Computed values

r2SCAN predicts that LaTaO2F4 in P63/m has a magnetic moment of 0.00 μ_B/atom.
r2SCAN predicts that GdCo2Ni2B in Cmm2 has a computed energy band gap of 0.00 eV.